Simulation summary

[r2SCAN] NiAuBi (F-43m, no. 216): states at Fermi level with spin-orbit coupling = 0.47 per eV per atom